Computed values

- InGaZnO4 (amorphous, low density, 5.53 g/cm³), Ga atom (with a share of the trapped electrons; neighbours O at 1.89, 1.90 and 1.93 Å; nearest metal Zn at 2.42 Å; 3.73 Å from the defect) at interstitial H (charge -1; as a hydroxyl; nearest metals Zn at 2.4 Å, Zn at 2.6 Å, In at 2.8 Å, Zn at 3.2 Å and In at 3.3 Å): r2SCAN ΔSCF (remark: not checked against measurements; a learned potential made the glass; metals trap two of the electrons, and in HSE06 such forms are almost never as stable as charge +1; without the cell's charged background, about 0.2 eV higher per unit of positive charge) core-level Ga 2p binding-energy shift (relative to its element's mean in the defect-free film) -0.74 eV
- amorphous form of Ga2O3, Ga atom (with a share of the trapped electrons; neighbours O at 1.86, 1.92 and 1.94 Å; nearest metal Ga at 2.41 Å; 2.48 Å from the defect) at interstitial H (charge -1; as a hydroxyl; nearest metals Ga at 2.5 Å, Ga at 2.6 Å, Ga at 2.6 Å, Ga at 2.7 Å and Ga at 3.0 Å): LAK ΔSCF on r2SCAN geometries (remark: not checked against measurements; a learned potential made the glass; metals trap two of the electrons, and in HSE06 such forms are almost never as stable as charge +1; without the cell's charged background, about 0.2 eV higher per unit of positive charge) core-level Ga 2p binding-energy shift (relative to its element's mean in the defect-free film) -0.50 eV